Computed values

## wet-etch cleavage of the Si-C bond of SiF3-CH2OH by HF in water (cluster stand-in for an as-deposited or plasma-exposed low-k film), with 3 extra explicit water molecules and 1 M etchant, via an associative route other than the lowest route identified
r²SCAN-D4/SMD//B3LYP-D4 results
remark: this method missed its lab check
Δ‡G at 25 °C (greatest increase from the reactants or any preceding local minimum): 114.3 kJ/mol

## AlFI2 on aluminum-terminated D0₂₃-structured ZrAl3(110)
r²SCAN+rVV10//rev-vdW-DF2 results
remark: the same calculation in rev-vdW-DF2 missed its lab check
ΔE_ads (negative for stable adsorption): -2.78 eV
formation energy (reference phases: Al(s), HF(g), HI(g), H2(g)): -5.93 eV

## cubic Ge (germanium) (Fd-3m, no. 227), Te_Ge at the 30° Shockley partial, Burgers vector 1/6⟨112⟩, line along ⟨110⟩, glide plane (111), core structure: glide set, with its core atoms paired along the line, one defect per 16.1 Å of line
HSE06 on r²SCAN geometries results
remark: the same calculation in r2SCAN missed its lab check in Si; an electronic state is unsure
binding energy to the dislocation (positive = attractive) for a mid-gap Fermi level, charge state 0 at the core and +2 in the bulk: 0.76 eV
dislocation binding energy of the defect with charge +2, positive if attractive: 0.35 eV

## SiBrI(a) → SiBr(a) + I(a) on the Si-terminated (110) face of Mo5Si3
optB88-vdW//rev-vdW-DF2 results
remark: the same calculation in rev-vdW-DF2 missed its lab check
barrier height from the adsorbed reactant to the transition state: 0.31 eV

## amorphous In-Ga mixed oxide with a molar In-to-Ga ratio of 3:1, O atom (neighbours Ga at 1.85 Å (which has 4 O), Ga at 1.94 Å (5 O), In at 2.09 Å (5 O); 2.83 Å from the defect) at an O vacancy holding one H (charge +1; as H on metal; the missing O was bonded to 3 In; nearest metals In at 2.2 Å, In at 2.5 Å, In at 2.6 Å, In at 2.8 Å and Ga at 3.0 Å)
HSE06 ΔSCF on r²SCAN geometries results
remark: not checked against measurements; a learned potential made the glass; without the cell's charged background, about 0.2 eV higher per unit of positive charge
O 1s binding energy relative to the average for oxygen in the defect-free film: 0.53 eV

## amorphous mixed oxide of indium, gallium and zinc in the atomic proportions 1:4:1, Ga atom (neighbours O at 1.80, 1.84, 1.88 and 1.90 Å; nearest metal Ga at 2.87 Å; 1.88 Å from the defect) at an O vacancy (charge +2; the missing O was bonded to 2 Ga and 1 Zn; nearest metals Ga at 1.9 Å, Zn at 2.1 Å, Ga at 2.6 Å, Ga at 3.4 Å and Ga at 3.4 Å)
HSE06 on r²SCAN geometries results
remark: such values missed their lab check; a learned potential made the glass; includes a lasting rearrangement of the glass
quadrupole interaction constant C_Q of the ⁷¹Ga nucleus: 28.4 MHz
ηQ: 0.44

## a 6-atom Bi cluster on Mo(110), with half a layer of O in threefold hollows (2×1), lowest form found, unreacted with the surface
RPBE results
remark: the same calculation in r2SCAN+rVV10 missed its lab check; a larger cell may hold a lower, longer shape; a cluster changed between flat and heaped in this method; the flat form isn't level
binding energy per atom relative to isolated adatoms (positive = bound): -0.11 eV
per-atom atomization energy of the supported cluster, to free atoms and the bare surface: 2.14 eV
E_4 + E_2 − EN (adsorbed clusters, N the total number of atoms): -0.05 eV
E_3 + E_3 − EN (adsorbed clusters, N the total number of atoms): -0.35 eV

## tetragonal barium titanium oxide, Au_{i}
r²SCAN results
remark: the perfect host is probably unstable at 0 K
Bader charge of the Au atom in charge state +3: 1.05 e
Bader charge of the Au atom in charge state +1: 0.39 e

## sandwich of m-phase HfO2(010) between tungsten (110) slabs (oxygen content raised by 5.6 atoms per nm²), O atom (bonded to 3 Hf at 2.04 to 2.09 Å; 3.0 Å from the defect's centre; 4.4 Å into the monoclinic HfO2(010) from the electrode's outer plane) at Si on Hf's site (2.0 Å into the monoclinic HfO2(010) from the electrode's outer plane) in a stack
LAK ΔSCF on r²SCAN geometries results
remark: atoms' shifts narrowly missed their lab check; one small model of the interface; includes a wider rearrangement of the stack
change in the same atom's O 1s binding energy on introducing the defect: -0.71 eV

## Br-for-OH exchanged AlN(10-10) at 4.3 per nm², with one OH on each top Al and one H on each top N before the exchange, reaction OH(surface) + HBr(g) → Br(surface) + H2O(g), lateral cell area of 0.93 nm²
HSE06//r²SCAN+rVV10 results
remark: not checked against measurements; the starting surface has a lower form
coverage-averaged reaction energy, 0 → this coverage: 0.02 eV
avg. reaction energy, initial coverage 2.2 nm⁻², final coverage as stated: 0.15 eV

## clean anatase TiO2(101), C atom (bonded to H and 2 C; one of 4 alike) of intact adsorbed benzotriazole, adsorbed at a surface density of 0.86 × 10¹⁴ per cm²
PBEsol ΔSCF on r²SCAN+rVV10 geometries results
remark: its lab check passed, but had no case like this
C 1s core ionization energy (relative to the vacuum level of the surface with no adsorbate, calibrated using one experimental peak): 290.46 eV

## diamond (Fd-3m) with N on 3.12% of the C sites (5.5×10²¹ cm⁻³), periodic array of neutral dopants, at the undoped r2SCAN lattice, site symmetry 3m, no spin-orbit coupling
HSE06 on r²SCAN geometries results
remark: not checked against measurements; the valence band edge is ill-defined
calculated average majority-spin N p-level energy in the gap above the valence-band edge: 2.39 eV
calculated E_min − E_VBM of the majority-spin N p in-gap band: 2.22 eV
calculated maximum energy of the majority-spin N p-derived gap states above the VBM: 2.60 eV
occupancy f of the majority-spin gap level with N p character: 100 %
share on N of the majority-spin N p level in the gap: 27 %

## cubic PtAl2 (platinum dialuminide) (Fm-3m, no. 225), Rh impurity, Δμi ≤ 0 and vacancy E_f ≥ 0 as the only bounds on the rich limits, no limits from other compounds
r²SCAN results
remark: this method missed its lab check
activation energy for Al-vacancy-mediated diffusion at equilibrium under Pt-rich conditions, referenced to the most stable site: 2.25 eV
equilibrium activation energy Q for diffusion via Al vacancies in the Al-rich limit, measured from its lowest-energy site: 7.11 eV

## cubic zinc(II) sulfide, Ge_{S}
HSE06 results
remark: the host's gap may be too narrow
ε(+/0) − Ev: 1.31 eV
Ec − ε(+/0): 2.07 eV
ε(0/−) − Ev: 2.02 eV
Ec − ε(0/−): 1.36 eV
ε(−/2−) − Ev: 2.72 eV
Ec − ε(−/2−): 0.65 eV

## borophosphosilicate glass with three B and two P to 14 Si (modelled as Si28B6P4O75), reaction Si-O + HBr → Si-Br + H-O of one molecule with one Si-O bond, at one 1.61 Å bond picked as typical, with the attacked Si bonded to 4 O, and the leaving O to 2 Si at an angle of 150° to the bond
PBE0-D3(BJ) on r²SCAN+rVV10 geometries results
remark: barely checked against measurements; the glass is a bond-switching model; probably about 0.2 eV too low, to judge by coupled cluster on molecules
saddle-point energy (isolated molecule + pristine glass taken as zero): 1.71 eV
activation energy Ea from the lowest-energy pre-reaction state at the bond: 2.08 eV

## Ge segregant at the Ta-terminated Mo(110)/WC-type TaN(0001) coincidence interface, 1 solute per 1.05 nm², 15:14 surface unit cell match, twist angle 0.4°, TaN strain 1.4% and -0.7%
PBEsol results
remark: the same calculation in r2SCAN missed its lab check; an idealized interface, with no sites tried inside the TaN
ΔW_sep per solute atom (Rice-Wang), solute on the Mo fracture surface, negative for embrittlement: -1.16 eV